Compound	Space group	System	Theory	Remark	Formation energy from the elements [eV per atom]
Zr-Rh-Pd-Cu compound ZrRhPdCu	No. 47	-	RPA@PBEsol	doubtful: it includes the strain energy of another functional's geometry	-0.7
Co-Pt-Cu compound Co₂PtCu	No. 99	-	HSE	doubtful: it includes the strain energy of another functional's geometry	-0.1
Mn-Nb-Cr-Ru compound Mn₂Nb₂Cr₃Ru	No. 47	-	DFT-LDA	doubtful: it includes the strain energy of another functional's geometry	0.1
MgIn₂N (magnesium indium nitride)	No. 194	-	GGA-PBEsol	-	0.1
YHf₃N₄ (yttrium hafnium nitride)	No. 194	-	HSE	-	-1.8
Ta4Ni	I4/m	-	HSE	-	0.0
PbSi₇C₂	No. 8	-	HSE	doubtful: it includes the strain energy of another functional's geometry	0.4
Sn5Ge2Pb3	R3m	-	GGA-PBEsol	-	0.2
Ta₂Co₂GeSi	No. 26	-	HSE	-	-0.5
Ru2RhNi2Co5	R-3m	-	SevenNet-l3i5 (machine-learned potential)	-	0.1
Mg₃Hg₅S₇Se	No. 156	-	HSE	doubtful: it includes the strain energy of another functional's geometry	-0.7
CaVO2H	P4/mmm	-	GGA-PBEsol	-	-2.1
Sc-Hf-Zn compound Sc₃HfZn₄	No. 123	-	MACE-MPA-0 (machine-learned potential)	-	-0.3
ZrTiPd2	P4/mmm	-	GGA-PBEsol	-	-0.6
Sc-Mn-Pd compound Sc₅MnPd₄	No. 123	spin-polarized, FM	DFT-LDA	-	-0.7
La2InGaC2O2	P3m1	-	r²SCAN	-	-1.3
In₂B₂As₃Sb	No. 42	-	PET-OMat-S (machine-learned potential)	doubtful: it relaxed to a cell whose proportions differ from the given one's by over 8%	0.2
Zr₄RuN₄ (zirconium ruthenium nitride)	No. 87	-	GGA-PBEsol	-	-1.5
Ta₃NbSn₂S₁₂ (tantalum niobium tin sulfide)	No. 1	-	DFT-LDA	doubtful: it includes the strain energy of another functional's geometry	-0.8
Ti₂Nb₂CrN₅ (titanium niobium chromium nitride)	No. 160	-	MACE-MPA-0 (machine-learned potential)	-	-1.2
C₂₈H₂₄N₂O₄Se₄	No. 2	-	rVV10	-	-0.2
ScV₂B₆ (scandium vanadium boride)	No. 191	P6/mmm atomic arrangement with 42% mixed pairs	RPA@r2SCAN	-	-0.8
InGeSb	No. 160	-	SOGGA	-	0.1
Ni2Cu4Al	R3m	-	OFR2	doubtful: it includes the strain energy of another functional's geometry	0.0
SbSeBr	No. 156	P3m1 atomic arrangement with 12% mixed pairs	rev-vdW-DF2	-	-0.4
TiSnPtTe₆ (titanium tin platinum telluride)	No. 8	-	mBEEF	doubtful: it includes the strain energy of another functional's geometry	-0.4
Tl₄SiGeS₁₀	No. 1	-	HSE	doubtful: it includes the strain energy of another functional's geometry	-0.2
U₂PtC₂ (uranium platinum carbide)	No. 139	-	DFT-LDA	-	-0.2
Rb₂AgBiF₆ (rubidium silver bismuth fluoride)	No. 225	-	rSCAN	doubtful: it includes the strain energy of another functional's geometry	-2.4
CdZnPbSe₄ (cadmium zinc lead selenide)	No. 82	-	HSE	-	-0.5
Na₄ZnP₂ (sodium zinc phosphide)	No. 166	-	MACE-MPA-0 (machine-learned potential)	-	-0.4
Ba-Ir-Ga compound BaIrGa₆	No. 123	-	HSE	doubtful: it includes the strain energy of another functional's geometry	-0.5